First-principles data

Formula & Symmetry & Method & Energy of formation [eV per atom] \\
\hline
tetragonal F5K2Sc & P4/mmm & r2SCAN+D3(BJ)-ATM & -3.65 \\